When cubic DyTl (space group #221) is calculated with r²SCAN, the plasma frequency is 4.45 eV, the vF,rms is 5.38 ×10⁵ m/s and the ρλ is 18.3 ×10⁻¹⁶ Ω m². We ran r2SCAN+rVV10 on orthorhombic K₂SrMgSb₂ (space group #26) and found that its nearest-neighbour Mg–Sb distance is 2.92 Å, its nearest-neighbour Sr–Sb distance is 3.33 Å and its nearest-neighbour K–Sb distance is 3.37 Å. When rhombohedral Pm₆TeO₁₂ (space group #148) is calculated with r²SCAN, the electron density-of-states effective mass is 0.81 m_e, the NC (300 K) is 1.8e+19 per cm³, the energy separation to the next conduction band is 1.53 eV, the valence-band hole effective mass is 3.8 m_e, the density of states effective mass of holes is 11 m_e and the effective density of states for holes at T = 300 K is 9.3e+20 per cm³. When orthorhombic Na₂AgBi (space group #63) is calculated with r2SCAN+rVV10, the CBM effective mass is 0.23 m_e. We ran HSE06 on Al2(SeO3)3·6H2O (space group P-62c) and found that its computed minimum direct energy gap is 6.42 eV and its computed fundamental gap including spin–orbit effects is 6.41 eV. When orthorhombic ScZrCu₁₀ (space group #47) is calculated with r²SCAN, the ⟨V_Bader⟩(Sc) is 11.7 Å³, the ⟨V_Bader⟩(Zr) is 15.1 Å³ and the ⟨V_Bader⟩(Cu) is 13.7 Å³. When tetragonal La₂PdPt₃Ga₄ (space group #115) is calculated with r²SCAN, the nearest-neighbour Pt–Ga distance is 2.49 Å, the nearest-neighbour Pd–Ga distance is 2.53 Å and the nearest-neighbour La–Pt distance is 3.32 Å. When trigonal Sc₃Co₈Sn (space group #156) is calculated with r²SCAN, the nearest-neighbour spacing d(Co–Co) is 2.40 Å, the nearest-neighbour Sc–Co distance is 2.81 Å and the nearest-neighbour Co–Sn distance is 2.85 Å.